Benchmark for rock-salt YSb

Density
- calculated, DFT-HSE06: 5.89 g/cm³
- calculated, r2SCAN+rVV10: 5.92 g/cm³
- calculated, DFT-PBE: 5.86 g/cm³
- calculated, DFT-PBEsol: 6.11 g/cm³
- calculated, DFT-r2SCAN: 5.84 g/cm³
- lab: 5.97 g/cm³ (cubic)